Computed values

Formula	System	Theory	Remark	Change in electron barrier height, ΔΦ_B,n (positive = higher EWF) [eV]
Ti vacancy in a stack of monoclinic HfO2(010) between TiN(001) electrodes	at interface 1, in the electrode monolayer next to the oxide, with 5 N–defect and 1 O–defect bonds, 9.4×10¹³ cm⁻²	LAK	one site in one model; only its sign was checked against measurements	0.43